Formula & Case & Functional & Remark & net areal density of Ta atoms added per cycle at 400 °C [atoms/nm²] \\
\hline
thermal ALD, film: Al$_{3}$Ta, starting surface: Al$_{3}$Ta(110), Al-terminated, pulse sequence: Ta(CH$_{3}$O)$_{5}$, Al(CH$_{3}$)$_{3}$, H$_{2}$ & doses: 10 Pa for 2 s then 100 Pa for 10 s then 100 Pa for 10 s, with 5 s purges & a mean-field microkinetic model on RPBE//rev-vdW-DF2 (worse than guessing on published processes) & this model missed its lab check; the model has no sink for the precursor's carbon, so any that stays limits growth; saturation is unsure, as dense layers rebuild the surface; the cycles deposit an excess of the co-reactant's metal, with solid Al2O3 favoured; the co-reactant alone keeps depositing its own metal & 0.0056 \\